Zr2Ta3C5 (I4/mmm), (110) surface, 9.1 Å film; r²SCAN; surface energy: 1.46 J/m²